Compound & Space group & System & Functional & Remark & Result \\
\hline
non-crystalline Ga-Zn oxide of metal composition Ga:Zn = 5:1 & - & O atom (bonded to 3 Ga at 1.86 to 2.06 Å), defect-free quenched configuration #4 & LAK on r²SCAN geometries & such values missed their lab check; a learned potential made the glass & electric quadrupole coupling constant C_Q of the O-17 nucleus 4.83 MHz \\
H2O2* → OOH* + H* on Rh(111) already carrying 9.9 × 10¹⁴ CO/cm² & - & 1.01 nm² of surface per periodic cell & harmonic transition-state theory on rev-vdW-DF2 & this method missed its lab check on clean surfaces' barriers; an adsorbed state may be short-lived & log10 of the reverse rate constant in s⁻¹ at 300 °C, per site at unit coverages 8.3 \\
transition state of the gas-phase abstraction Mo((CH3)3CN)2Cl2 + CH3 → Mo(CH3C(CH2)(CH3)N)((CH3)3CN)Cl2 + CH4 & - & doublet-state reaction & ωB97X-D3(BJ) & - & imaginary frequency ν‡ (absolute value) 1841 cm-1; sum of Hirshfeld charges on the atoms of the first reactant 0.02 e; sum of atomic spin populations over the first reactant 0.51 \\
reaction Si(OH)3-SiH(SiH3)2 + OH⁻ (Si-Si cleavage, aqueous, Si cluster model) & - & 3 additional explicit H₂O, etchant at 1 mol L⁻¹, associative reaction path & LC-ωPBE-D3(BJ)/SMD//B3LYP-D4 & this method missed its lab check & free energy of activation ΔG_act (25 °C, max. rise from reactants or any prior minimum) 52.8 kJ/mol; lg(k/s⁻¹) per bond from Eyring theory at 25 °C and c(etchant) = 1 mol/L 3.5 \\
an O vacancy near the interface of orthorhombic HfO2(100) on amorphous SiO2 & - & 0.7 Å into the orthorhombic HfO2 from interface 1 & HISS & one site in one model; shallow levels aren't counted; the defect moves or rebonds away from this site & stable charge state with the Fermi level at the VBM of orthorhombic HfO2 2 e; stable charge q for EF at the CBM of orthorhombic HfO2 -2 e \\
single Ge adatom on the Fe(100) surface & - & - & RPBE & - & shortest distance to an Fe atom at the most stable adsorption site 2.47 Å; adatom height at the lowest-energy site, relative to the outermost atom of the clean surface 1.29 Å; Bader charge at the lowest-energy site -0.37 e; adatom local spin magnetic moment, magnitude, by Hirshfeld analysis at the energetically most favorable site 0.19 Bohr magnetons \\
w-aluminium nitride & - & Ir-on-Al substitution (Ir_Al), charge +1, spin 1/2, about C1 symmetry, nucleus: Al with 4 N at 1.87 to 1.88 Å, 3.25 Å from the atom with the most spin & DD-PBE0 on HSE06 geometries & the sign means little, as η is near 1 & ²⁷Al quadrupolar coupling constant 2.29 MHz \\
I adatom on Si-terminated Mo3Si(110) at an I precoverage of 6.7 nm⁻² & - & 1.35 nm² of surface per periodic cell & rev-vdW-DF2 & - & adsorbate net charge from Bader charge analysis -0.34 e; Δφ on adsorption 0.08 eV; highest harmonic wavenumber of the adsorbate 86 cm-1 \\
wurtzite gallium mononitride & - & Fe-on-Ga substitution complexed with a B-on-Ga substitution (Fe_Ga–B_Ga), charge -1, spin 2, about C1 symmetry, nucleus: Ga with 4 N at 1.91 to 1.97 Å, 3.19 Å from the atom with the most spin & DD-PBE0 on HSE06 geometries & - & ⁶⁹Ga nuclear quadrupole coupling eQV_zz/h -11.6 MHz; Voronoi spin population of the atom 0.008 electrons \\
hydroxylated m-HfO2(-111) with terminal and bridging OH coverages of 2.3 and 2.3 nm⁻² & - & F atom (in F3S; bonded to S; F-S 1.59 Å; one of 2 alike) of reacted SF4 (split into F3S (on O) and F (on Hf)), areal coverage of 0.76 per square nanometer & r²SCAN ΔSCF on r²SCAN+rVV10 geometries & not checked against measurements; other products may be lower & EB(F 1s) minus mean EB of the 4 F bonded to S in gaseous SF4 -1.54 eV; initial-state contribution to the F 1s core-level shift relative to F bonded to S in gaseous SF4, a mean over 4 such atoms 0.07 eV; core-hole screening (final-state) term of the F 1s shift relative to F bonded to S in gaseous SF4, a 4-atom average -1.61 eV \\
sphalerite zinc telluride & - & missing Te atom complexed with an Al-on-Zn substitution (v_Te–Al_Zn), charge +1, Cs symmetry, local vibrational mode: the 4th highest of 4, mostly of atoms other than the defect's Al, in a phonon gap & r2SCAN & the structure may be metastable in r2SCAN & kinetic energy fraction of the mode localized on a Zn neighbor at 2.60 Å from the defect Al 0.40; normalised kinetic energy distribution (KED) weight of the Te atom contributing more to the mode out of 2 nearby 0.15; squared amplitude of the normalized mass-weighted eigenvector on a nearby Te atom (smaller value of 2 such atoms) 0.15 \\
2H-MoS2 & P63/mmc & Se on S's site next to a vacancy of S, 2H polytype, at the measured lattice, charge 0 & r2SCAN & such values missed their lab check, which had only other elements & initial-state Mo 3d core-level shift ΔEB with respect to the perfect crystal for the atom at 3.7 Å from the defect centre -0.09 eV; mean initial-state S 2p binding energy shift of 2 atoms at 4.1 Å from the defect centre, relative to the pristine crystal 0.01 eV; initial-state S 2p core-level binding energy shift relative to the pristine crystal, averaged over 2 atoms at 4.2 Å from the defect center (lower value of 2 inequivalent site types at that distance) 0.00 eV; S 2p BE shift vs. defect-free bulk in the initial-state approximation (single atom 4.2 Å from the defect centre, higher-valued of 2 environments at this distance) 0.07 eV; initial-state S 2p core-level shift ΔEB with respect to the perfect crystal for the atom at 4.6 Å from the defect centre 0.01 eV; initial-state S 2p core-level shift ΔEB with respect to the perfect crystal for the atom at 4.8 Å from the defect centre -0.01 eV \\